When BrF₃PdRb₂ (Amm2) is calculated with OFR2 (remark: doubtful), the me* is 1.44 m_0.

We ran DFT-LDA on MgCd2S3 (P3m1) and found that its me* is 0.15 m_0.

We ran optB88-vdW on La₄S₃Sb₂ (P-3m1) (remark: doubtful: the gap is so narrow that the bands may be inverted) and found that its me* is 0.50 m_0.

We ran r2SCAN meta-GGA on scandium niobate (C2/c) and found that its me* is 1.45 m_0.

When IrRbTe₂ (P6₃/mmc) is calculated with vdW-DF3-opt2, the me* is 0.23 m_0.

We ran DFT (PBEsol) on Au₃Br₆CsRb₂ (C2/m) and found that its me* is 0.60 m_0.

We ran MGGAC on B4AsP3 (P-43m) and found that its me* is 0.31 m_0.

We ran MS2 on BeCd3TeSe3 (R3m) and found that its me* is 0.13 m_0.